Simulation summary

Within rev-vdW-DF2 with spin-orbit coupling, a 6-layer stack of WSe2 in AbA BcB AbA BcB CaC AbA stacking (sites lettered from the bottom, anions in capitals) (remark: not checked against measurements) is found to have a share of the conduction band minimum on layer 5 from the bottom of 8 % and a share of the conduction band minimum on layer 6 from the bottom of 1 %. a 6-layer MoS2 multilayer stacked AbA BcB CaC AbA CaC AbA from the bottom up (registry given bottom first, anions in caps) was studied in rev-vdW-DF2 with spin-orbit coupling (remark: not checked against measurements), where its share of the conduction band minimum on layer 5 from the bottom equals 4 % and its share of the conduction band minimum on layer 6 from the bottom equals 1 %.